First-principles data

Compound; Symmetry; Case; Functional; Remark; Surface energy [J/m2]
Rb3BAs2; C2/c; (110) surface, 13.0 Å film; PBEsol+D3; doubtful: it includes the strain energy of another functional's geometry; 0.35
Ag3AsS4; Pmn21; (100) surface, 15.5 Å film; r2SCAN; -; 0.31
Cu5In (10-10) surface; P-62m; film 11.9 angstroms in thickness; r2SCAN; -; 1.65
IrCo7Ni2 (110) surface; C2/m; film 9.8 angstroms in thickness; HSE06; doubtful: it includes the strain energy of another functional's geometry; 2.03
Ti2Ru3Ni2Al3 (110) surface; P4mm; film 8.5 angstroms in thickness; PET-OMat-S (machine-learned potential); -; 2.04
HfRuPtSi2; I-4m2; (100) surface, 5.9 Å film; LDA; doubtful: it includes the strain energy of another functional's geometry; 2.42
Hf2Pt3Pd (110) surface; P4mm; film 9.7 angstroms in thickness; HSE12s; doubtful: it includes the strain energy of another functional's geometry; 1.53
FePt2 (001) surface; I41/amd; film 17.2 angstroms in thickness; HISS; doubtful: it includes the strain energy of another functional's geometry; 2.07
MgCdZnSe3; P63mc; (10-10) surface, 7.2 Å film; MACE-MPA-0 (machine-learned potential); -; 0.28
LaYS2; R-3m; (11-20) surface, 3.9 Å film; BLYP; doubtful: it includes the strain energy of another functional's geometry; 0.86
LaAu2ZnAl2 (11-20) surface; P-3m1; film 4.4 angstroms in thickness; PBEsol; -; 1.13
ZrNb3Al2C2 (11-20) surface; P3m1; film 4.7 angstroms in thickness; r2SCAN; -; 2.46